transition-state theory on ωB97M-V//r²SCAN+rVV10 gives MoO2Cl2 adsorbed on a full inhibitor layer of (3-aminopropyl)triethoxysilane (bound by APTES + H* → SiC7H18NO2* + C2H6O; 1.4 per nm²) on a-SiO2 (4.1 OH/nm²) (1.45 nm² cell) (remark: not checked against measurements; one patch of a glass that a learned potential made; the slab has a lower form; with estimated vibrations) an E_a(molecular desorption, 400 °C) in the Arrhenius rate law of 0.94 eV, a log10 k_des (k_des in s⁻¹) for desorption of the intact molecule at 250 °C of 9.3, a log10 k_des (k_des in s⁻¹) for desorption of the intact molecule at 400 °C of 11.4 and a log10 k_des (k_des in s⁻¹) for desorption of the intact molecule at 550 °C of 12.6. transition-state theory on rev-vdW-DF2//r²SCAN+rVV10 predicts that dichlorobis(cyclopentadienyl)hafnium adsorbed on a-Si3N4 slab terminated by NH2 (4.3 nm⁻²) and NH (4.3 nm⁻²) (1.16 nm² cell) (remark: not checked against measurements; one patch of a glass that a learned potential made; the reference surface relaxed to a lower form; the slab has a lower form) has an E_a(molecular desorption, 250 °C) in the Arrhenius rate law of 0.74 eV, a log10 k_des (k_des in s⁻¹) for desorption of the intact molecule at 150 °C of 9.0, a log10 k_des (k_des in s⁻¹) for desorption of the intact molecule at 250 °C of 10.7, a log10 k_des (k_des in s⁻¹) for desorption of the intact molecule at 350 °C of 11.8 and a log10 k_des (k_des in s⁻¹) for desorption of the intact molecule at 450 °C of 12.6. transition-state theory on rev-vdW-DF2//r²SCAN+rVV10 predicts that HfCl4 adsorbed on a full inhibitor layer of N,N-dimethylaniline (bound by PhNMe2 → C8H10N* + ½ H2; 2.0 per nm²) on clean W(110) (1.48 nm² cell) (remark: not checked against measurements; with estimated vibrations) has an E_a(molecular desorption, 250 °C) in the Arrhenius rate law of 0.80 eV, a log10 k_des (k_des in s⁻¹) for desorption of the intact molecule at 150 °C of 8.8, a log10 k_des (k_des in s⁻¹) for desorption of the intact molecule at 250 °C of 10.6 and a log10 k_des (k_des in s⁻¹) for desorption of the intact molecule at 350 °C of 11.9. transition-state theory on r²SCAN+rVV10 gives WF6 adsorbed on a full inhibitor layer of butanethiol (bound by BuSH → C4H9S* + ½ H2; 5.6 per nm²) on TiN(100) (clean surface) (1.78 nm² cell) (remark: not checked against measurements; its electronic state is in doubt; the reference layer relaxed to a lower form; with estimated vibrations) an E_a(molecular desorption, 400 °C) in the Arrhenius rate law of 0.33 eV, a log10(ν_des / s⁻¹) for desorption of the intact molecule at 400 °C of 15.5, a log10 k_des (k_des in s⁻¹) for desorption of the intact molecule at 250 °C of 12.2 and a log10 k_des (k_des in s⁻¹) for desorption of the intact molecule at 400 °C of 13.0. transition-state theory on rev-vdW-DF2//r²SCAN+rVV10 predicts that bis(ethylcyclopentadienyl)ruthenium adsorbed on a full inhibitor layer of ethanol (bound by EtOH + OH* → C2H5O* + H2O; 5.9 per nm²), less one molecule per cell, on a-HfO2 (6.7 OH/nm²) (1.19 nm² cell) (remark: not checked against measurements; one patch of a glass that a learned potential made; with estimated vibrations) has an E_a(molecular desorption, 250 °C) in the Arrhenius rate law of 0.68 eV, a log10 k_des (k_des in s⁻¹) for desorption of the intact molecule at 150 °C of 10.2, a log10 k_des (k_des in s⁻¹) for desorption of the intact molecule at 250 °C of 11.7 and a log10 k_des (k_des in s⁻¹) for desorption of the intact molecule at 350 °C of 12.8. transition-state theory on ωB97M-V//r²SCAN+rVV10 predicts that acetone adsorbed on a-Al2O3 (7.2 OH/nm²) (1.11 nm² cell) (remark: not checked against measurements; includes a surface proton's move; one patch of a glass that a learned potential made; the slab has a lower form) has an E_a(molecular desorption, 250 °C) in the Arrhenius rate law of 1.02 eV, a log10 k_des (k_des in s⁻¹) for desorption of the intact molecule at 150 °C of 5.7, a log10 k_des (k_des in s⁻¹) for desorption of the intact molecule at 250 °C of 8.1, a log10 k_des (k_des in s⁻¹) for desorption of the intact molecule at 350 °C of 9.7 and a log10 k_des (k_des in s⁻¹) for desorption of the intact molecule at 450 °C of 10.8. transition-state theory on r²SCAN+rVV10 gives bis(ethylcyclopentadienyl)ruthenium adsorbed on a full inhibitor layer of chlorotrimethylsilane (bound by SiMe3Cl → SiC3H8Cl* + ½ H2; 1.9 per nm²), less one molecule per cell, on clean Ru(0001) (1.57 nm² cell) (remark: not checked against measurements; the inhibitors move aside, over an unknown barrier; the reference layer relaxed to a lower form; with estimated vibrations) an E_a(molecular desorption, 250 °C) in the Arrhenius rate law of 1.94 eV, a log10(ν_des / s⁻¹) for desorption of the intact molecule at 250 °C of 18.5, a log10 k_des (k_des in s⁻¹) for desorption of the intact molecule at 150 °C of -4.7, a log10 k_des (k_des in s⁻¹) for desorption of the intact molecule at 250 °C of -0.2 and a log10 k_des (k_des in s⁻¹) for desorption of the intact molecule at 350 °C of 2.8. transition-state theory on rev-vdW-DF2//r²SCAN+rVV10 gives MoO2Cl2 adsorbed on a full inhibitor layer of methanethiol (bound by MeSH → CH3S* + ½ H2; 7.8 per nm²), less one molecule per cell, on clean Mo(110) (1.54 nm² cell) (remark: not checked against measurements; the inhibitors move aside, over an unknown barrier; with estimated vibrations) an E_a(molecular desorption, 400 °C) in the Arrhenius rate law of 2.02 eV, a log10 k_des (k_des in s⁻¹) for desorption of the intact molecule at 250 °C of -1.3, a log10 k_des (k_des in s⁻¹) for desorption of the intact molecule at 400 °C of 3.1 and a log10 k_des (k_des in s⁻¹) for desorption of the intact molecule at 550 °C of 5.8.